First-principles data

NbWS2Se2 (space group Pm, #6), 2D form, layer count 2 | r2SCAN+rVV10 | work function 5.73 eV
WMo3S8 (space group Cm, #8), 2D form, 1 monolayer | PBE+D3(BJ) | mean distance to the nearest neighbour 2.403 Å | height between the outermost atoms 3.146 Å | lattice constant a 3.154 Å | lattice constant b 10.93 Å
Ta2O5 (110) surface (space group Cmmm, #65), d_slab = 7.4 Å | DFT (PBEsol) | mean distance to the nearest neighbour 1.888 Å | distance between the film's outermost nuclei 5.914 Å | shortest distance between two atoms 1.833 Å
Co2Al (space group P-3m1, #164) | r2SCAN meta-GGA | net magnetic moment 0.92 μB per atom